tetragonal ordered Hf₀.₆Zr₀.₄C (I4/mmm, No. 139), neutral interstitial H, 50-site supercell, all Δμ = 0 relative to the elemental phases
functional: r2SCAN meta-GGA
formation energy: 0.7 eV

La3Pt2Si4 (C2/m), neutral Si interstitial, 27-atom cell, from the pure elements
functional: AM05
remark: doubtful: it includes the strain energy of another functional's geometry
formation energy: 0.9 eV